First-principles data

* stannite-type CuZn2InS4: r2SCAN+rVV10 elongation of the equilibrium shape 1.06, flatness of the equilibrium shape 1, share of the equilibrium shape on its main form of face 54 %, mean surface energy of the equilibrium shape 0.71 J/m², formation energy of a 5 nm particle -0.683 eV per atom, sphericity of the equilibrium shape 0.926
* Hf4BN3 in Pm-3m: r2SCAN elongation of the equilibrium shape 1, flatness of the equilibrium shape 1, share of the equilibrium shape on its main form of face 100 %, mean surface energy of the equilibrium shape 1.676 J/m², formation energy of a 5 nm particle -1.477 eV per atom, sphericity of the equilibrium shape 0.81
* HfCuGe2 in P4/nmm: r2SCAN elongation of the equilibrium shape 1, flatness of the equilibrium shape 1.01, share of the equilibrium shape on its main form of face 20.5 %, mean surface energy of the equilibrium shape 1.55 J/m², formation energy of a 5 nm particle -0.221 eV per atom, sphericity of the equilibrium shape 0.97
* Zr5O2 in C2/c: r2SCAN+rVV10 elongation of the equilibrium shape 1.05, flatness of the equilibrium shape 1.02, share of the equilibrium shape on its main form of face 22 %, mean surface energy of the equilibrium shape 2.057 J/m², formation energy of a 5 nm particle -1.479 eV per atom, sphericity of the equilibrium shape 0.95
* YNiGa in Pnma: r2SCAN+rVV10 elongation of the equilibrium shape 1.13, flatness of the equilibrium shape 1.09, share of the equilibrium shape on its main form of face 34 %, mean surface energy of the equilibrium shape 1.535 J/m², formation energy of a 5 nm particle -0.448 eV per atom, sphericity of the equilibrium shape 0.94
* Hf8C2N3 in C2/m: r2SCAN elongation of the equilibrium shape 1.04, flatness of the equilibrium shape 1.05, share of the equilibrium shape on its main form of face 28 %, mean surface energy of the equilibrium shape 2.234 J/m², formation energy of a 5 nm particle -0.949 eV per atom, sphericity of the equilibrium shape 0.94
* Ba2HfO4 in I4/mmm: r2SCAN elongation of the equilibrium shape 1, flatness of the equilibrium shape 1.6, share of the equilibrium shape on its main form of face 44 %, mean surface energy of the equilibrium shape 0.854 J/m², formation energy of a 5 nm particle -3.298 eV per atom, sphericity of the equilibrium shape 0.86
* Pt2Te3 in R-3m: r2SCAN+rVV10 elongation of the equilibrium shape 1, flatness of the equilibrium shape 3.446, share of the equilibrium shape on its main form of face 59 %, mean surface energy of the equilibrium shape 0.51 J/m², formation energy of a 5 nm particle -0.287 eV per atom, sphericity of the equilibrium shape 0.72
* Th5Ge4As in I4/m: r2SCAN+rVV10 elongation of the equilibrium shape 1, flatness of the equilibrium shape 1, mean surface energy of the equilibrium shape 1.103 J/m², formation energy of a 5 nm particle -0.777 eV per atom, sphericity of the equilibrium shape 0.81
* ZrMoSi in Pnma: r2SCAN elongation of the equilibrium shape 1.01, flatness of the equilibrium shape 1.03, share of the equilibrium shape on its main form of face 31 %, mean surface energy of the equilibrium shape 2.37 J/m², formation energy of a 5 nm particle -0.446 eV per atom, sphericity of the equilibrium shape 0.95
* V3Co20B6 in Fm-3m: r2SCAN elongation of the equilibrium shape 1, flatness of the equilibrium shape 1, mean surface energy of the equilibrium shape 2.78 J/m², formation energy of a 5 nm particle 0.019 eV per atom, sphericity of the equilibrium shape 0.98, share of the equilibrium shape on {100} 7 %
* Zr7As4 in C2/m: r2SCAN elongation of the equilibrium shape 1.02, flatness of the equilibrium shape 1.1, share of the equilibrium shape on its main form of face 11 %, mean surface energy of the equilibrium shape 1.621 J/m², formation energy of a 5 nm particle -0.871 eV per atom, sphericity of the equilibrium shape 0.95